rhombohedral ZnAlSbTe (R3m, #160) by DFT-r2SCAN → crystal density 4.88 g/cm3, E_coh 2.88 eV per atom